Calculated properties

| formula | case | functional | remark | result |
|---|---|---|---|---|
| a-InGaZnO (In:Ga:Zn = 2:1:3) | Zn atom (bonded to 3 O; to 4 O without the defect; 2.94 Å from the defect) at interstitial H (charge -1; as H on metal; nearest metals Zn at 1.7 Å, In at 1.9 Å, Zn at 2.9 Å, Zn at 3.4 Å and Ga at 3.5 Å) | r2SCAN | not checked against measurements; a learned potential made the glass; usually not the lowest form at this charge; includes a lasting rearrangement of the glass; without the cell's charged background, about 0.2 eV higher per unit of positive charge; with the core hole its sign may differ | Zn 1s XPS binding energy shift (initial-state approximation) referenced to the mean of all Zn sites in the defect-free film 0.56 eV; Zn 1s BE shift (initial state only, same atom, defective minus pristine) 0.65 eV |
| gaseous Sb4 | name: tetraantimony | binary-encounter-Bethe (BEB) theory on G0W0 levels//ωB97X-D3(BJ) | not checked against measurements | ionization rate constant K_iz for Maxwellian electrons at T_e = 2 eV 2.9e-15 m³/s; ionization rate constant K_iz for Maxwellian electrons at T_e = 3 eV 1.6e-14 m³/s; ionization rate constant K_iz for Maxwellian electrons at T_e = 5 eV 7e-14 m³/s; ionization rate constant K_iz for Maxwellian electrons at T_e = 10 eV 2.5e-13 m³/s |